Simulation summary

Within r2SCAN+rVV10, Fm-3m K2Pt(110) on Ia-3 Dy2O3(110) is found to have a W_sep of 1.05 J/m2, a shortest nearest-neighbor distance across the interface of 2.57 Å and an interface dipole of -0.222 eV.
CdSnAs2(110) [I-42d] on top of CdSe(110) [F-43m] was studied in r2SCAN+rVV10 with HSE06 band edges, where its ΔE_v (CdSnAs2 relative to CdSe) equals 0.839 eV and its ΔE_c (CdSnAs2 relative to CdSe) equals -0.360 eV.
TlSbTe2(0001) [R-3m] on top of CaZnF4(112) [I4_1/a] was studied in r2SCAN+rVV10 with HSE06 band edges, where its ΔE_v (TlSbTe2 relative to CaZnF4) equals 5.79 eV and its ΔE_c (TlSbTe2 relative to CaZnF4) equals -1.92 eV.
Zr2S (P6_3/mmc) was studied in DFT-r2SCAN, where its enthalpy of formation equals -1.23 eV per atom.
LaAsTe(001) [Pnma] on top of K2HgO2(001) [I4/mmm] was studied in r2SCAN+rVV10 with HSE06 band edges, where its ΔE_v (LaAsTe relative to K2HgO2) equals 3.15 eV and its ΔE_c (LaAsTe relative to K2HgO2) equals 0.317 eV.
Within r2SCAN+rVV10, LaScO3(100) covered by Fe(110) (remark: this method failed a lab check: a work of adhesion's change between two substrates) is found to have a W_sep of 1.80 J/m2, a W_adh (upper limit 2 × metal surface energy) of 1.80 J/m2 and a contact angle (CA) of 111 deg.
Within DFT-r2SCAN, FeCo6Ga3 (P2_1/m) is found to have a volume per atom of 11.6 Å³ per atom.
Within r2SCAN+rVV10, CdSe(110) [F-43m] on a Cu2O(110) [Pn-3m] substrate is found to have a shortest nearest-neighbor distance across the interface of 2.27 Å and an interface dipole of 0.718 eV.
Ge4As2Te7(0001) [R-3m] on a Sr4P2O(101) [I4/mmm] substrate was studied in r2SCAN+rVV10, where its W_sep equals 0.647 J/m2, its shortest nearest-neighbor distance across the interface equals 2.54 Å and its interface dipole equals 1.94 eV.
Gd3GaO6(110) [Cmc2_1] on top of MgTe(11-20) [P6_3mc] was studied in r2SCAN+rVV10 with HSE06 band edges (remark: 4f levels left out), where its ΔE_v (Gd3GaO6 relative to MgTe) equals -1.58 eV and its ΔE_c (Gd3GaO6 relative to MgTe) equals 0.634 eV.
Within r2SCAN+rVV10 with HSE06 band edges, PbSe(100) [Fm-3m] on top of Ba2ZnAs2(010) [Ibam] is found to have a ΔE_v (PbSe relative to Ba2ZnAs2) of -0.223 eV and a ΔE_c (PbSe relative to Ba2ZnAs2) of -1.03 eV.
Within r2SCAN+rVV10, 1L α-In2Se3 (tetrahedral In down) supported on Ta(110) (remark: the sheet didn't stay whole) is found to have an unrelaxed work of separation W_sep of 5.53 J/m2, an equilibrium interlayer distance d_eq of 1.93 Å, a contact work function of 4.97 eV and a vacuum level change (sheet-covered minus bare surface) of 0.506 eV.
Within r2SCAN+rVV10, monolayer SnSe2 on TaSe2 is found to have an unrelaxed work of separation W_sep of 0.258 J/m2, an equilibrium interlayer distance d_eq of 3.40 Å, a contact work function of 5.60 eV and a vacuum level change (sheet-covered minus bare surface) of -0.0450 eV.
I-42d CuPN2(110) on P-3m1 ZrSe2(0001) was studied in r2SCAN+rVV10 with HSE06 band edges, where its ΔE_v (CuPN2 relative to ZrSe2) equals -0.442 eV and its ΔE_c (CuPN2 relative to ZrSe2) equals 2.00 eV.
Within r2SCAN+rVV10 with HSE06 band edges, NbRu(101) [P4/mmm]/BaO(100) [Fm-3m] (remark: this method failed a lab check: a barrier's change between two metals on one substrate) is found to have an n-type barrier height of 0.0864 eV and a p-type barrier height of 3.14 eV.
Cr(111) [Im-3m] on an InSe(0001) [R3m] substrate, fit 2 was studied in r2SCAN+rVV10, where its shortest nearest-neighbor distance across the interface equals 2.44 Å and its interface dipole equals -1.58 eV.